Calculated properties

clean (110)-oriented RuAl surface, C atom (bonded to 3 H and Al, and to Ru of the surface; one of 2 alike) of intact adsorbed AlMe3, adsorbed at a surface density of 1.00 × 10¹⁴ per cm² by r²SCAN on r²SCAN+rVV10 geometries -> C Bader charge (ground state) -0.59 e, QTAIM charge of C in the presence of the core hole, including the hole's charge -1.27 e, adsorbate Bader electron gain in the core-hole state (overstates charge transfer) 0.58